| Crystal | Symmetry | Functional | Result |
|---|---|---|---|
| hexagonal CaCuSi(10$\bar{1}$2) surface | #194 | r²SCAN | surface formation energy 1.0 J/m² |
| L10 PdCd(110) surface | - | GGA-PBE | work function 4.2 eV |
| orthorhombic K$_{3}$Cu$_{3}$Se$_{2}$S | #59 | r²SCAN+rVV10 | theoretical density 3.78 g/cc; formation energy ΔE$_{cp}$ relative to the most competing phases 51 meV atom⁻¹; cohesive energy 3.41 eV/atom |
| BaCa4Te5 | R-3m | G0W0 with spin-orbit coupling | calculated E$_{gap}$ 2.6 eV |